Within transition-state theory on r²SCAN+rVV10 (no better than guessing on published processes), the initial uptake of pentakis(dimethylamido)tantalum after the inhibitor acetic acid (100 Pa; a full layer wherever it stays) on clean Cu(111) compared with amorphous SiO2 with an OH density of 4.1 nm⁻² (precursor at 10 Pa) (remark: this method missed its lab check on sticking probabilities; first steps on ideal surfaces, not a film's selectivity; one patch of a glass that a learned potential made; the slab has a lower form; this approach missed its lab check on selectivity; uptake on Cu(111) is rough) is found to have a log10 of the uptake rate on Cu(111) over that on SiO2 (150 °C) of -11.4 and a log10 of the uptake rate on Cu(111) over that on SiO2 (250 °C) of -8.6.